We ran r2SCAN on the recoil ejection of O from the surface of amorphous Si₂N₂O with 1.7 NH₂, 3.4 OH and 3.4 NH per 100 Å² (O bonded to 2 Si atoms of the slab and 2.79 Å lower than the highest atom, initial velocity along the outward normal, 1.18 nm² supercell, T = 0 K) (remark: a learned potential made the glass) and found that its mean length of its O-Si bonds to the surface (before the kick) is 1.63 Å, its Bader charge of the kicked O (before the kick) is -1.64 e and its mean Bader charge of the Si bonded to it (before the kick) is 3.13 e.